First-principles data

- BiSb3S4Br4 (Pm): PBE+D3(BJ) mean nearest-neighbour (NN) distance of antimony for a coordination number of 5 2.750 angstrom, mean nearest-neighbour (NN) distance of bismuth for a coordination number of 5 2.818 angstrom